Calculated properties

With r²SCAN ΔSCF on r²SCAN+rVV10 geometries, we obtain for a Xe atom (no bond to the surface) of reacted XeF2 (split into Xe (with no bond to the surface) and 2 × F (on Ge)) on 2×1-reconstructed Ge(100) slab with both atoms of every dimer singly H-terminated (coverage 0.78 × 10¹⁴ cm⁻²) (remark: its lab check passed, but had no case like this; other products may be lower) a core-level Xe 3d5/2 binding energy (from the vacuum level of the adsorbate-free surface, calibrated to one measured line) of 675.04 eV.